Crystal	Symmetry	Case	Method	Remark	Result
amorphous InGaZnO4 with a surface OH density of 6.9 nm⁻²	-	surface In atom (bonded to 4 O, and to Cl of the adsorbate; 1.4 Å below the adsorbate-free surface's top heavy atom) beside intact adsorbed Si2Cl6, coverage 0.86 × 10¹⁴ cm⁻²	HSE06 ΔSCF on r2SCAN+rVV10 geometries	its lab check passed, but had no case like this; one small patch, and a learned potential made the glass; the surface is metastable, as it has a lower form; its calibration, in a metal, may not carry over; at best metastable, as a reacted form is lower; a bond of the surface opens	In 3d5/2 XPS peak position on a binding-energy scale zeroed at the adsorbate-free surface's vacuum level and calibrated with one measured line 450.23 eV
methyl-functionalized amorphous SiO2 (model of SiOCH) with 2.8 Si-CH3/nm² and 1.4 OH/nm²	-	reaction O-H* + SiHCl3 → O-SiHCl2* + HCl, surface cell area 1.45 nm², p = 10 Pa	transition-state theory on rev-vdW-DF2//r2SCAN+rVV10	this method missed its lab check on sticking probabilities; a higher saddle may lie on the way; one patch of a glass that a learned potential made; the slab may have a lower form	Arrhenius activation energy E_a with the adsorbed state as initial state, T = 250 °C 0.86 eV; log k (base 10, k in s⁻¹) for the surface reaction from the adsorbed state at 250 °C 2.9; log10(k_rev/s⁻¹) at 250 °C 0.2; log10 of the reactive sticking coefficient at 250 °C -9.7
hydrogenated amorphous silicon carbonitride (SiCN:H) with 21% H (modelled as Si46N32C26H28)	-	one CO molecule, at one cell's lowest site, centred 2.35 Å from the nearest atom of the undisturbed glass, closest contact C to H 2.28 Å	rev-vdW-DF2 on r2SCAN+rVV10 geometries	not checked against measurements; the glass is a bond-switching model; for the intact gas, which may also react with the glass	solution energy E_sol (gas-phase reference, negative = bound) -0.16 eV
splitting of SiH3CH3* into co-products CH3* and SiH3* on the (110) face of molybdenum	-	-	RPBE//rev-vdW-DF2	not checked against measurements	ΔE_rxn (species adsorbed separately) -0.40 eV
Ru(0001) with a quarter monolayer of atomic oxygen adsorbed at hcp hollows in a (2×2) arrangement	-	C atom (bonded to 3 H and N; one of 6 alike) of intact adsorbed SiH(NMe2)3, coverage 0.99 × 10¹⁴ cm⁻²	r2SCAN ΔSCF on r2SCAN+rVV10 geometries	its lab check passed, but had no case like this; at best metastable, as a reacted form is lower; the hole is probably overscreened in this small cell	binding energy of the C 1s photoemission line (zero at the Fermi level, calibrated using one measured line) 286.17 eV
gaseous isopropoxodimethylindium (InMe2(OiPr))	-	C atom (bonded to 3 H and In; one of 2 alike), molecule in vacuo	PBEsol ΔSCF on r2SCAN+rVV10 geometries	its lab check passed, but lacked some of these elements	C 1s core-electron binding energy (CEBE) relative to vacuum after calibration to a single measured line 289.86 eV; carbon 1s core-electron binding energy shift (ΔCEBE) from C bonded to 4 H in gaseous CH4 -0.98 eV
indium zinc oxide (amorphous, 1 In per 1 Zn)	-	O atom (bonded to 3 In and 1 Zn; 2.81 Å from the defect) at an O vacancy (charge 0; the missing O was bonded to 3 In and 1 Zn; nearest metals Zn at 1.8 Å, In at 2.0 Å, In at 2.5 Å, In at 2.7 Å and Zn at 2.8 Å)	r2SCAN meta-GGA	such values missed their lab check; a learned potential made the glass	C_Q (e²qQ/h) of ¹⁷O 3.17 MHz; asymmetry parameter of the nuclear quadrupole interaction 0.66
4H-SiC	P63mc	B on C's site, 4H polytype, charge 0, spin 1/2, on the quasi-cubic site of C, about C1 symmetry, nucleus: Si with 3 C at 1.87 to 1.90 Å and 1 B at 1.99 Å, 1.99 Å from the atom with the most spin	DD-PBE0 on HSE06 geometries	-	Voronoi spin population of the atom 0.085 electrons
reaction MoO(OH)2⁺(g) → MoO(OH)(g) + OH⁺(g)	-	-	ωB97M-V//ωB97X-D3(BJ)	not checked against measurements	ΔE_diss(0 K) 9.37 eV
rock salt AlN with Zn on 33.3% of the cation sites and Ta on 16.7% of the cation sites	-	stress-free, one quasi-random Al24Zn16Ta8N48 cell	DFT (PBEsol)	not checked against measurements	lattice parameter a 4.220 Å
amorphous In-Ga-Zn oxide (In:Ga:Zn = 1:2:1)	-	Ga atom (bonded to 5 O at 1.84 to 2.32 Å), defect-free, quenched sample 4	LAK on r2SCAN geometries	such values missed their lab check; a learned potential made the glass	⁷¹Ga quadrupolar coupling constant C_Q 26.1 MHz
Pca2_1 ZrO2 (100) slab in vacuum (6 cation layers)	-	polar c axis, coverage of 4 H2O per 26 Å² on each face	HSE06 on r2SCAN+rVV10 geometries	not checked against measurements; some molecules are loosely bound and turn easily; sensitive to the arrangement of H	abs. face-to-face vacuum-level offset 1.57 eV; ΔIP vs. bare film (bulk VBM reference, mean of both surfaces) -1.28 eV